First-principles data

Within an independent-particle absorption spectrum with spin-orbit coupling (r²SCAN, with HSE06's shift), wurtzite beryllium telluride in P63mc (gap: HSE06, wavelength: 498, thickness: 500) is found to have a calculated optical absorption edge minus bandgap (with SOC) of 1.24 eV, a n(498 nm) with SOC of 2.82 and a SOC-included refractive-index anisotropy Δn at 498 nm of 0.049.
half-Heusler RuZrTe was studied in derived from r²SCAN, and from the RPA on the lowest face (on RPBE's orbitals, with r²SCAN's relaxation), where its K_Ic (Griffith, RPA) equals 0.75 MPa √m.
PbAlCd2NbTi3C2 in R-3m was studied in r²SCAN+rVV10, where its density equals 7.32 g/cm³, its formation energy with respect to competing phases equals 48 meV per atom, its cohesion energy equals 5.18 eV/atom and its density of states at the Fermi energy equals 0.34 per eV per atom.
Nb10Ba9O30 in P-1 was studied in r²SCAN, where its density equals 6.46 g/cm³, its formation energy with respect to competing phases equals -2 meV per atom, its cohesion energy equals 6.55 eV/atom and its density of states at the Fermi energy equals 0.24 per eV per atom.
Within RPBE, Co7CaSi3(0 0 1) surface in P4/nmm is found to have a RPBE-calculated hydrogen adsorption energy ΔE_H* of -0.15 eV.
Within r²SCAN, MnSc2B6 in Pbam is found to have a net magnetic moment μ of 0.0 μ_B/atom.
Within r²SCAN, Ba2Sr3O9 in C2 is found to have a density of 5.15 g/cm³, a formation energy with respect to competing phases of 31 meV per atom and a cohesion energy of 4.69 eV/atom.
MoFeAs2 in P21/m (no spin) was studied in r²SCAN, where its volume equals 15 Å3/atom.